Calculated properties

Formula	Space group	Case	Functional	Remark	Result
PtS₂	-	freestanding sheet, biaxially strained in plane by +4%	PBE+SOC	-	reciprocal of the direction-averaged inverse hole effective mass 0.798 m0
NbBiC₂	P6₃mc	at a pressure of 2 GPa	PBE+D3(BJ)	doubtful: the gap is so narrow that the bands may be inverted	reciprocal of the direction-averaged inverse hole effective mass 0.302 m0
SiCO₄	Cmmm	-	rev-vdW-DF2	-	reciprocal of the direction-averaged inverse hole effective mass 1.576 m0
In₂GaBN₄	Pm	-	r²SCAN	-	reciprocal of the direction-averaged inverse hole effective mass 0.343 m0
InKCs₂I₆	Fm3̄m	biaxially strained by +2.4% in the (001) plane, cell otherwise fixed	GGA-PBEsol	doubtful	reciprocal of the direction-averaged inverse hole effective mass 1.196 m0
KScBr4	Cmmm	+4.5% shear strain between [001] and [100]	r²SCAN	-	reciprocal of the direction-averaged inverse hole effective mass 2.575 m0
CdPbSeTe	P3m1	-	LDA	-	reciprocal of the direction-averaged inverse hole effective mass 0.347 m0
In4GaAlN6	Cm	-2.4% uniaxial strain along [100]	GGA-PBEsol	-	reciprocal of the direction-averaged inverse hole effective mass 0.222 m0; strain energy 4.931 meV/atom; uniaxial stress σ (positive in tension) -4.519 GPa
AlGaSc₂O₆	R3	[0001]–[11̄00] shear strain: +1.5%	GGA-PBE	doubtful	reciprocal of the direction-averaged inverse hole effective mass 1.571 m0
GeSi₅C₆	P3m1	-	LDA	-	reciprocal of the direction-averaged inverse hole effective mass 0.613 m0
Sn4S7Se	R3m	-	GGA-PBE	doubtful	reciprocal of the direction-averaged inverse hole effective mass 0.995 m0
ordered Cd₀.₅Zn₀.₅Te	P4̄m2	under uniaxial strain of +0.8% in the [001] direction	GGA-PBEsol	-	reciprocal of the direction-averaged inverse hole effective mass 0.159 m0; strain energy 0.198 meV/atom; uniaxial stress σ (positive in tension) 0.269 GPa
AlInSe₃	Cm	-	optB88-vdW	doubtful	reciprocal of the direction-averaged inverse hole effective mass 0.577 m0
NaBrF	I4/mmm	-	GGA-PBE	-	reciprocal of the direction-averaged inverse hole effective mass 1.163 m0
Cd2I3Cl	R-3m	+1.6% biaxial strain in the (0001) plane	r2SCAN+D3(BJ)	-	reciprocal of the direction-averaged inverse hole effective mass 0.681 m0
ordered Ge₀.₆Si₀.₄	R3m	(0001) plane strained biaxially by -0.8%	LDA	-	reciprocal of the direction-averaged inverse hole effective mass 0.081 m0
buetschliite (CaK₂C₂O₆)	-	under uniaxial strain of +1.5% in the [11̄00] direction	PBEsol+D3	-	reciprocal of the direction-averaged inverse hole effective mass 2.165 m0; strain energy 0.875 meV/atom; uniaxial stress σ (positive in tension) 1.407 GPa
GaAlIn₂N₄	Cm	-	MS2	doubtful: the cell isn't fully relaxed	reciprocal of the direction-averaged inverse hole effective mass 0.278 m0
Bi₂Sb₂S₃Te₃	Cm	biaxially strained by +2% in the (010) plane, cell otherwise fixed	LDA	-	reciprocal of the direction-averaged inverse hole effective mass 0.265 m0
Zn₃STe₂	C222	(001) plane strained biaxially by +1.2%	GGA-PBEsol	-	reciprocal of the direction-averaged inverse hole effective mass 0.223 m0; strain energy 1.376 meV/atom; average in-plane stress (σxx + σyy)/2 (tensile > 0) 0.864 GPa
AlLaO₃	Imma	at a pressure of 4.5 GPa	GGA-PBEsol	doubtful	reciprocal of the direction-averaged inverse hole effective mass 1.528 m0
Sn₂GeSiO₈	C2	(001) plane strained biaxially by -1.5%	GGA-PBE	doubtful	reciprocal of the direction-averaged inverse hole effective mass 4.088 m0
Ti₂ZrHfS₈	Cmm2	-	r²SCAN	-	reciprocal of the direction-averaged inverse hole effective mass 0.320 m0
ordered Sb₂Se₁.₅Te₁.₅	-	freestanding sheet, biaxially strained in plane by +1.5%	PBE+D3(BJ)	-	reciprocal of the direction-averaged inverse hole effective mass 1.091 m0; strain energy 3.541 meV/atom; avg. in-plane σ2D (tension > 0) 1.244 N/m